Q: What does HSE06 give for the (10-10) surface plane of Co2Ga2Ge (#164) (3.4-Å-thick slab) (remark: doubtful)?
A: The work function is 4.4 eV.

Q: What does rev-vdW-DF2 give for a sheet of HfTaSe (P4/nmm) (1 layer)?
A: The work function is 4.2 eV.

Q: What does r2SCAN give for the (101) surface plane of TaRu5Si4 (#123) (5.7-Å-thick slab)?
A: The work function is 4.7 eV.

Q: What does rVV10 give for Cu on the Pt site (Cu_Pt) in a sheet of PtPdTe3S (site fraction 1/4) (remark: doubtful)?
A: The work function is 4.8 eV.

Q: What does PBEsol give for the (100) surface of BaCoRhGe2 (I-4m2) (8.1 Å film)?
A: The work function is 3.6 eV.

Q: What does LDA give for the (001) surface plane of TaCo2B4 (#71) (18.5-Å-thick slab)?
A: The work function is 5.3 eV.

Q: What does MGGAC give for the (11-20) surface plane of TiAuAl (#194) (6.6-Å-thick slab)?
A: The work function is 4.8 eV.

Q: What does PBEsol give for the (111) surface of Y6Al2O (Fm-3m) (5.5 Å film)?
A: The work function is 3.6 eV.

Q: What does r2SCAN give for Ge on the As site (Ge_As) in a sheet of MnAsS4 (site fraction 1/6)?
A: The work function is 5.8 eV.

Q: What does HSE06 give for a film, in (10-10) orientation, of Ca2Cu3 (around 11 angstroms thick, outermost calcium swapped out for lithium)?
A: The work function is 3.4 eV.

Q: What does LDA give for the (100) surface of TiTa (P4/nmm) (14.7 Å film)?
A: The work function is 3.8 eV.

Task: estimate the HISS result for the (100) surface plane of UPS (#129) (5.6-Å-thick slab) (remark: doubtful: this k-mesh is coarse for a metal).
Answer: work function 3.9 eV

Task: estimate the HSE06 result for the (10-10) surface of WPt5 (R32) (6.9 Å film).
Answer: work function 5.1 eV

Q: What does PBEsol give for the (110) surface plane of ordered LaP0.5As0.5 (#123) (12.1-Å-thick slab)?
A: The work function is 3.7 eV.

Q: What does PBEsol give for the (110) surface plane of PtPdZn4 (#12) (13.4-Å-thick slab)?
A: The work function is 4.3 eV.

Task: estimate the HISS result for a film, in (010) orientation, of Ca2PtP (film thickness ~9 Å, plane indexed on the ordered lattice) (remark: doubtful: this k-mesh is coarse for a metal).
Answer: work function 3.0 eV

Task: estimate the HSE06 result for the (110) surface of InAl5 (P4/mmm) (10.4 Å film).
Answer: work function 4.2 eV

Q: What does r2SCAN give for the (110) surface plane of HfGe (#63) (10.4-Å-thick slab)?
A: The work function is 3.2 eV.

Q: What does PBEsol give for the (10-10) surface plane of Zr6PdTe2 (#189) (20.0-Å-thick slab)?
A: The work function is 3.7 eV.

Task: estimate the r2SCAN+rVV10 result for the (100) surface plane of In2GaP2Sb (#119) (6.3-Å-thick slab) (remark: doubtful).
Answer: work function 4.7 eV

Q: What does PBEsol give for the (11-20) surface of Ni3InBi (P-6m2) (4.3 Å film)?
A: The work function is 4.1 eV.

Q: What does r2SCAN give for the (110) surface plane of BaSrIn (#216) (11.5-Å-thick slab)?
A: The work function is 2.7 eV.

Q: What does SG4 give for the (101) surface plane of HfNb2Si2 (#127) (10.8-Å-thick slab)?
A: The work function is 3.7 eV.

Task: estimate the MS0 result for neutral Mo on the Ta site (Mo_Ta) in a sheet of TaMoSe4 (cell size N_atoms = 36).
Answer: work function 5.6 eV